Calculated properties

Calculations on antiperovskite NPr3Sn with r2SCAN+rVV10 yield a density of 7.22 g/cm³, an energy above competing phases of -31 meV/atom and a states at Fermi level of 0.57 per eV per atom.
Calculations on CaIr2P2 (calcium iridium phosphide) (P3_221, #154) with full matrix elements in PBEsol, on HSE06's bands (remark: not converged) yield an electron mobility from full matrix elements of 52 cm²/(V s) and a hole mobility from full matrix elements of 58 cm²/(V s).
Calculations on K2CuSb (potassium copper antimonide) (Cmcm, #63) with r2SCAN meta-GGA yield a net moment of 0.0 μB/atom.
Calculations on Ag3SnTe4 (silver tin telluride) (I-42m, #121) with r2SCAN+rVV10 yield a computed band gap of 0.0 eV.
With r2SCAN with the gap of HSE06, with independent particles, we obtain for GaSiO3 (I41/a) a highest principal refractive index at 532 nm of 1.72.
Calculations on Ta3WB4 (tantalum tungsten boride) (Amm2, #38) with r2SCAN meta-GGA yield a density of 14.55 g/cm³, an energy above competing phases of 1 meV/atom, a cohesive energy of 7.84 eV/atom and a states at Fermi level of 0.27 per eV per atom.
Calculations on the Lu-Au-In compound Lu2Au2In (P4/mbm, #127) with r2SCAN meta-GGA yield a shear modulus of 41 GPa and a Young's modulus of 108 GPa.
With r2SCAN meta-GGA, we obtain for Br4KOTa (C2, #5) a bulk modulus of 14 GPa.
Calculations on Ge4SeTe3 (R3m, #160) with phonons at Γ and the response to a field (r2SCAN+rVV10) yield a static permittivity, as AMSET was given it of 92.5 and a polar phonon's effective energy of 19 meV.
With DFT-LDA, we obtain for the Pd-Au-Bi compound Pd4AuBi (C2/m, #12) a shear modulus of 35 GPa and a Young's modulus of 100 GPa.
Calculations on GaGeMnO5 (Pnnm, #58) with r2SCAN+U, with HSE06's ε∞ yield a highest vibration at Γ, with the longitudinal shift of 907 cm⁻¹.
Calculations on the (11-22) face of Zr2O (zirconium oxide) (P312, #149) with r2SCAN meta-GGA yield a surface energy of 1.7 J/m2.
Calculations on ScTi9N9 (P-1) with r2SCAN, for the best-conducting or the mean polarisation (remark: above a zero of ε1 at 3.19 eV that is too damped to count) yield an energy of the lowest plasmon for the best-conducting or the mean polarisation of 13.48 eV.
Calculations on Cs2Ti4O9 (C2/m) with r2SCAN meta-GGA yield a shear modulus of 29 GPa and a Young's modulus of 77 GPa.
Calculations on a (11-20)-oriented wurtzite aluminium nitride surface (P6_3mc, #186) with r2SCAN meta-GGA yield a surface energy of 2.5 J/m2.
With r2SCAN meta-GGA, we obtain for Y3InN (Pm-3m) a resistivity at 300 K of a square wire 8 nm wide in r2SCAN, with any correction for spin-orbit coupling of 53.5 μΩ cm, a Drude lifetime of the electrons at 300 K in r2SCAN, with any correction for spin-orbit coupling of 20.0 fs, a phonon-limited resistivity at 77 K by Ziman's formula in r2SCAN, with any correction for spin-orbit coupling of 3.19 μΩ cm, a plasma energy in r2SCAN, with any correction for spin-orbit coupling of 3.14 eV, a rise of the phonon-limited resistivity with temperature at 300 K in r2SCAN, with any correction for spin-orbit coupling of 0.388 % per K and a ratio of the highest to the lowest resistivity by direction in r2SCAN, with any correction for spin-orbit coupling of 1.00.